First-principles data

crystal, space group, system, theory, remark, result
CdZn5S4Se2, "P3m1, #156", +3.38% [11-20]/[1-100] shear strain, DFT (PBEsol), -, min. optical phonon freq. at Γ (imag. as negative) 28.32 1/cm
InBSb2, "P-4m2, #115", -, DFT (r2SCAN), without LO-TO splitting, top zone-centre optical mode 503 1/cm
ordered IrBiTe0.25Se0.75, "R3, #146", -, HISS, without LO-TO splitting, top zone-centre optical mode 228 1/cm
AlB4N5, "R3m, #160", -, DFT (r2SCAN), without LO-TO splitting, top zone-centre optical mode 1266 1/cm
ScIn2N3, "P-3m1, #164", -, DFT (PBEsol), doubtful, ε(0) 39.8
Nb2SbAu9, "P-3m1, #164", -, DFT (PBEsol), -, G_VRH 7.88 GPa; modulus of elasticity (Hill average) 23.25 GPa; elastic stiffness coefficient c11 171.4 GPa; elastic stiffness coefficient c12 145.5 GPa; elastic stiffness coefficient c13 148.1 GPa; elastic stiffness coefficient c33 183.0 GPa
Sr4Zn, Pm-3m, -, DFT (LDA), -, V/N 44.4 A^3/atom
NaAg2InCl6, R3, -, DFT (r2SCAN), -, theoretical smallest direct gap 2.455 eV
CuMg3Zn2, "Amm2, #38", -, r²SCAN+D4, doubtful: it includes the strain energy of another functional's geometry, formation energy per atom -0.05 eV atom⁻¹
LiTlSSe, "I212121, #24", -, DFT (r2SCAN), -, electron effective mass 0.24 m_0
Zr3Pt3Ge2C, "I-4m2, #119", -, DFT (PBEsol), without LO-TO splitting, top zone-centre optical mode 258 1/cm
Zr2CN, "Pnnm, #58", -, DFT (r2SCAN), -, unit-cell parameter a 5.561 Å; length of lattice vector b 5.597 Å; lattice constant c 3.232 Å; mass per unit volume 6.882 g cm⁻³; average nearest-neighbor distance 2.315 Å